Simulation summary

derived from first-order quasi-harmonic phonons in HSE06 (with r2SCAN's k-mesh correction) predicts that monoclinic NbAlO₄ has a mean linear CTE (300–1000 K) mismatch with 5 × 10⁻⁶/K (HSE06) of 0.01 ppm/°C.